According to DD-RSH-CAM, antimony substituting for tellurium in monoclinic arsenic tritelluride (at the 4i position with 3 As nearest neighbours at 2.82 Å on average) has a distance from the Sb atom to its nearest neighbour, As (charge -1) of 2.67 Å and a displacement of the Sb atom from the lattice site (charge -1) of 0.08 Å.